{"formula": "Si(100)-(2×1) surface with one OH and one H per dimer and all OH groups aligned on one side of the row", "case": "reaction MoO2Cl2 → MoOCl2(H)* + O* (in which the surface's Si-Si bond parts, with what it took from the surface in brackets), supercell area 1.18 nm², p_gas = 10 Pa", "xc": "transition-state theory on optB88-vdW//r2SCAN+rVV10", "remark": "r2SCAN+rVV10 missed its lab check on sticking probabilities; other bonds change too; with estimated vibrations", "log10 of the site-normalized net reaction rate in s⁻¹ at 150 °C, with competing channels neglected": -4.5, "log10 of the site-normalized net reaction rate in s⁻¹ at 250 °C, with competing channels neglected": -3.9, "log10 of the site-normalized net reaction rate in s⁻¹ at 350 °C, with competing channels neglected": -3.4, "log10 of the site-normalized net reaction rate in s⁻¹ at 450 °C, with competing channels neglected": -3.1}